Simulation summary

At the HISS level, an O vacancy near the o-HfO2(100)/a-SiO2 interface (1.9 Å into the amorphous SiO2 from interface 1, at a site bonded to 2 Si, Fermi level at the VBM of orthorhombic HfO2, against O2 molecules) (remark: one site in one model; the defect moves or rebonds away from this site; not converged with the cell's size; not checked against measurements) shows an E^f (q = +2) of -0.52 eV.
According to RPBE//rev-vdW-DF2, c-C(CH3)(SiI)CHCHCHCH adsorbed on HfSi(210) with Si termination (cell axes b < c < a) (remark: the same calculation in rev-vdW-DF2 missed its lab check; some starts fell apart, so it may be short-lived) has an E_f (vs. CH4(g), SiH4(g), HI(g), H2(g)) of 6.14 eV.
According to HSE, O interstitial near the interface of noncrystalline SiO2 on noncrystalline InGaZnO4 (model 2) (depth 1.9 Å in a-SiO2 from interface 2, 1 O bonds at charge +1, 1 In + 1 Si bonds at charge -2, Fermi level at the a-InGaZnO4 valence-band maximum, referenced to O2 molecules) (remark: one site in one model; includes a wider rearrangement of the stack; the defect moves or rebonds away from this site; not converged with the cell's size; not checked against measurements) has an E^f (q = -1) of 3.49 eV and an E^f (q = -2) of 4.62 eV.
According to HSE, C_i near the SiO2/4H-SiC(1-100) interface (1.0 Å into the amorphous SiO2 from interface 1, bonded to 1 C + 1 O at charge +2, bonded to 1 O at charge -2, Fermi level at the VBM of 4H-SiC, against graphite) (remark: one site in one model; includes a wider rearrangement of the stack; not checked against measurements) has an E^f (q = +2) of -0.08 eV.
At the RPBE//rev-vdW-DF2 level, CC(O)CHC(CF2)O adsorbed on Al/Cu-terminated η2-CuAl(001) (axes b < c < a) (remark: the same calculation in rev-vdW-DF2 missed its lab check) shows an E_f (vs. CH4(g), H2O(g), HF(g), H2(g)) of 9.01 eV.
According to optB88-vdW//rev-vdW-DF2, NH adsorbed on Al-terminated D023-ZrAl3(110) (remark: the same calculation in rev-vdW-DF2 missed its lab check) has a reaction energy of formation from gaseous NH3 and gaseous H2 of -1.19 eV.
According to HSE06 (relaxed in HSE06), interstitial Cl in amorphous In-Zn oxide (In:Zn = 2:1) (mean over sites, Fermi level at the conduction band minimum, against ½Cl2) (remark: a learned potential made the glass; not checked against measurements) has a defect formation energy E^f[X^q] for q = -1 of -0.51 eV.
At the rev-vdW-DF2 level, COOH adsorbed on Rh(111) precovered with 1.9 acac per nm² (1.57 nm² cell, acac: acetylacetonate) (remark: this method missed its lab check on clean surfaces) shows an E_f [H2O(g)/CH4(g)/H2(g) reference] of 0.79 eV.